Simulation summary

gaseous BCl2(iPr-amd), name: dichloro(N,N'-diisopropylacetamidinato)borane
functional: ωB97M-V//ωB97X-D3(BJ)
C-centred 2p character of the orbital holding the additional electron in the structurally relaxed anion: 48 %
N-centred 2p character of the orbital holding the additional electron in the structurally relaxed anion: 26 %
H-centred 1s character of the orbital holding the additional electron in the structurally relaxed anion: 7 %
C-centred 2s character of the orbital holding the additional electron in the structurally relaxed anion: 6 %
proportion of the added electron's orbital lying outside the occupied shells of the free atoms at the optimized anion geometry: 6 %
√⟨r²⟩ of the excess-electron orbital at the anion's equilibrium structure: 1.9 Å